DFT results

We ran HSE06 hybrid DFT on a (110) film of Co₂NbMg (film thickness ~11 Å) and found that its net magnetic moment μ is 0.49 μB per atom.
We ran AM05 on Ti substituting for V in C15 TaV2 (Fd-3m) (1 in 16) (remark: doubtful: it includes the strain energy of another functional's geometry) and found that its substitution energy is 0.63 eV.